Calculated properties

When a substitutional mercury impurity at the sodium site in Ag₃HfNaS₄ in P-43m, no. 215 (1-in-4 replacement) is calculated with DFT-HSE06 (remark: doubtful: it includes the strain energy of another functional's geometry), the substitution energy E_sub is 3.17 eV.
We ran PET-OMAD-S (machine-learned potential) on Hf substituting for Ta in Ti3TaIn2 in P4/mmm (1 in 4) and found that its substitution energy E_sub is 0.38 eV.
We ran DFT-PBEsol on I substituting for S in PdBiS in P213 (1 in 8) and found that its substitution energy E_sub is 0.64 eV.
When a substitutional rhenium impurity at the palladium site in palladium diselenide in Pa-3, no. 205 (1-in-8 replacement) is calculated with r2SCAN+SOC, the substitution energy E_sub is 0.31 eV.
When a substitutional antimony impurity at the platinum site in Ag₃Pt in Pm-3m, no. 221 (1-in-8 replacement) is calculated with DFT-HSE06, the substitution energy E_sub is -0.10 eV.
We ran DFT-PBEsol on a substitutional aluminum impurity at the gallium site (4-fold site) in Ga₇Ir₂Sc in Fmmm, no. 69 (1-in-21 replacement) and found that its substitution energy E_sub is -0.21 eV.
When a substitutional lead impurity at the scandium site in a sheet of scandium thiophosphate (1-in-6 replacement) is calculated with r2SCAN+rVV10 (remark: doubtful: it includes the strain energy of another functional's geometry), the substitution energy E_sub is 5.13 eV.
We ran rVV10 on Br substituting for Te (next to 1 Mo and 2 Nb) in NbMo3Se6Te2 in P1 (1 in 4) (remark: doubtful: it relaxed to a cell whose proportions differ from the given one's by over 8%) and found that its substitution energy E_sub is -1.30 eV.
We ran DFT-PBEsol on a substitutional iodine impurity at the chlorine site (site 3 of 4) in Cl₄Sr in P-1, no. 2 (1-in-24 replacement) and found that its substitution energy E_sub is -0.34 eV.
When Se substituting for S (site 1 of 3) in Ag2CdSiS4 in Pmn21 (1 in 16) is calculated with vdW-DF-C09 (remark: doubtful: it includes the strain energy of another functional's geometry), the substitution energy E_sub is 0.61 eV.
We ran DFT-HSE06 on a substitutional tellurium impurity at the selenium site in nickel selenate in Cmcm, no. 63 (1-in-6 replacement) (remark: doubtful: it includes the strain energy of another functional's geometry) and found that its substitution energy E_sub is -0.11 eV.
When Ca substituting for Zn in wurtzite ZnSe in P63mc (1 in 24) is calculated with r2SCAN+D3(BJ)-ATM, the substitution energy E_sub is -1.83 eV.
When a substitutional magnesium impurity at the indium site (next to 1 Al, 5 In and 8 Pd) in AlIn₃Pd₄ in P4/mmm, no. 123 (1-in-12 replacement) is calculated with DFT-PBEsol, the substitution energy E_sub is -0.64 eV.
When I substituting for Te (next to 3 Cu and 1 Sn) in Cu2SnTe3 in Cm (1 in 15) is calculated with DFT-PBEsol, the substitution energy E_sub is 0.07 eV.
When Zn substituting for Si (site 3 of 3) in Pd4GeSi3 in Pm (1 in 12) is calculated with DFT-HSE06 (remark: doubtful: it includes the strain energy of another functional's geometry), the substitution energy E_sub is -0.40 eV.
We ran DFT-r2SCAN on a substitutional copper impurity at the manganese site in Al₁₃Mn₄Si₄ in I-4m2, no. 119 (1-in-8 replacement) (remark: doubtful) and found that its substitution energy E_sub is 1.37 eV.
We ran r2SCAN+rVV10 on a substitutional silicon impurity at the aluminum site in Al₂NbNi in P4/mmm, no. 123 (1-in-16 replacement) and found that its substitution energy E_sub is 0.25 eV.
When Al substituting for Fe in Fe2Si3 in P-3m1 (1 in 18) is calculated with optB86b-vdW (remark: doubtful: it includes the strain energy of another functional's geometry), the substitution energy E_sub is 1.27 eV.
We ran AM05 on a substitutional tantalum impurity at the gallium site in chromium gallium carbide MAX phase (1-in-8 replacement) (remark: doubtful: it includes the strain energy of another functional's geometry) and found that its substitution energy E_sub is 0.50 eV.
When W substituting for Ta in TaRuPt2 in P4/mmm (1 in 8) is calculated with r2SCAN+rVV10+SOC, the substitution energy E_sub is 1.99 eV.
We ran vdW-DF-cx on a substitutional palladium impurity at the nickel site (site 3 of 3) in Ni₇W in P-6m2, no. 187 (1-in-21 replacement) (remark: doubtful: it includes the strain energy of another functional's geometry) and found that its substitution energy E_sub is 0.23 eV.
When a substitutional phosphorus impurity at the selenium site (site 2 of 5) in Cd₄Se₅TeZn₂ in P3m1, no. 156 (1-in-15 replacement) is calculated with DFT-r2SCAN, the substitution energy E_sub is 1.99 eV.
When a substitutional rhenium impurity at the calcium site in triclinic CaGe₂O₅ (1-in-4 replacement) is calculated with DFT-HSE06 (remark: doubtful: it includes the strain energy of another functional's geometry), the substitution energy E_sub is 9.38 eV.
We ran BEEF-vdW on Mg substituting for Al (next to 4 As) in Ga5Al2As6Sb in R3m (1 in 6) (remark: doubtful: it includes the strain energy of another functional's geometry) and found that its substitution energy E_sub is 0.45 eV.
We ran WC on a substitutional molybdenum impurity at the copper site in cubic copper nitride (1-in-24 replacement) (remark: doubtful: it includes the strain energy of another functional's geometry) and found that its substitution energy E_sub is 1.98 eV.
When a substitutional iron impurity at the niobium site in C₅NbSi₄ in P3m1, no. 156 (1-in-7 replacement) is calculated with DFT-PBEsol, the substitution energy E_sub is -0.07 eV.
When a substitutional thallium impurity at the lead site (site 2 of 2) in CdPb₃Te₄ in Cmmm, no. 65 (1-in-12 replacement) is calculated with PET-OMat-S (machine-learned potential), the substitution energy E_sub is 0.16 eV.
We ran DFT-r2SCAN on As substituting for Sn (site 3 of 6) in SiSn in Pm (1 in 12) (remark: doubtful) and found that its substitution energy E_sub is -0.20 eV.
When Hg substituting for Cu in Cu2ZnSnS4 in I-42m (1 in 8) is calculated with DFT-PBEsol, the substitution energy E_sub is 1.19 eV.
When a substitutional aluminum impurity at the gallium site in Ag₂BaGa₂Mg₂ in R-3m, no. 166 (1-in-8 replacement) is calculated with r2SCAN+D3(BJ), the substitution energy E_sub is 0.42 eV.
We ran DFT-PBEsol on a substitutional zinc impurity at the niobium site in CrB-type niobium monoboride in Cmcm, no. 63 (1-in-14 replacement) and found that its substitution energy E_sub is 3.21 eV.
We ran MACE-MPA-0 (machine-learned potential) on a substitutional lead impurity at the phosphorus site (4-fold site) in magnesium tetraphosphide in P-1, no. 2 (1-in-24 replacement) and found that its substitution energy E_sub is 1.56 eV.